orthorhombic Ba2Lu2AgAuSe2Te4 (Amm2) by PBEsol => theoretical VBM–CBM gap 0.63 eV